Simulation summary

m-hafnium dioxide, Sn-on-Hf substitution paired with a Ti-on-Hf substitution, charge +1, spin 1/2, about C1 symmetry, nucleus: Ti with 7 O at 1.89 to 2.24 Å, part of the defect, 2.06 Å from the atom with the most spin by r²SCAN on HSE06 geometries => net unpaired spin inside the atomic Voronoi polyhedron -0.035 electrons